With r²SCAN+rVV10, we obtain for the reaction B-N + HF → B-F + H-N of one molecule with one B-N bond in non-crystalline SiBCN with 8 atom % H (represented by Si28B24N54C8H10) (at one 1.46 Å bond picked as typical, with the attacked B bonded to 3 N, and the leaving N to 1 B and 2 Si at angles of 81° and 83° to the bond, with the molecule beside it, before it reacts) (remark: the glass is a bond-switching model) a Bader effective charge of the B being attacked of 2.22 e, a QTAIM charge of the leaving N atom of -2.28 e, a Bader charge on the F atom of the molecule of -0.80 e and a Bader charge on the transferred H atom of 0.71 e.
With r²SCAN+rVV10, we obtain for the reaction B-O + HF → B-F + H-O of one molecule with one B-O bond in BPSG (Si28B6P4O75 model, Si:B:P = 14:3:2) (one typical site, bond length 1.36 Å, attacked B bound to 3 O, leaving O bound to 1 B and 1 Si with a bond angle of 127°, in the transition state) (remark: the glass is a bond-switching model; the attacked bond doesn't fully break) a Bader effective charge of the B being attacked of 2.45 e, a QTAIM charge of the leaving O atom of -1.55 e, a Bader charge on the F atom of the molecule of -0.77 e and a Bader charge on the transferred H atom of 0.69 e.
With r²SCAN+rVV10, we obtain for the reaction B-N + H2 → B-H + H-N of one molecule with one B-N bond in sp²-bonded amorphous BN (in the transition state of attack at B bonded to 3 N, leaving N bonded to 3 B at 102° and 143° to the reacting bond, a single 1.48 Å bond selected for low TS energy) (remark: the glass is a bond-switching model; the highest of 3 saddles; the H passes by way of another atom) a Bader effective charge of the B being attacked of 2.24 e, a QTAIM charge of the leaving N atom of -2.24 e, a Bader charge on the attacking H atom of the molecule of 0.28 e and a Bader charge on the transferred H atom of -0.30 e.
With r²SCAN+rVV10, we obtain for the reaction B-O + H2O → B-OH + H-O of one molecule with one B-O bond in Si30B8O72 model of borosilicate glass with four B for every 15 Si (at one 1.36 Å bond picked as typical, with the attacked B bonded to 3 O, and the leaving O to 1 B and 1 Si at an angle of 125° to the bond, before the molecule comes) (remark: the glass is a bond-switching model) a Bader effective charge of the B being attacked of 2.42 e and a QTAIM charge of the leaving O atom of -1.61 e.